The band of the Mo-O stretch of OH bonded to Mo (mixed with the motion of the slab's own bonds; one mode per cell) at the reacting site after the step O-MoCl3(OH)* + H2O → O-MoCl2(OH)2* + HCl (earlier: MoCl5 binds at O-H and loses Cl as HCl, then H2O replaces the grafted group's Cl with OH, releasing HCl) on OH-terminated α-cristobalite SiO2(101) with 4.9 single Si-OH groups per nm² (A_cell = 1.6 nm²) was studied in PBEsol (remark: not checked against measurements; the product may have lower forms; less sure, as it couples to atoms that were held), where its integrated IR absorption intensity per cell, polarised along the surface normal equals 0.1 km/mol.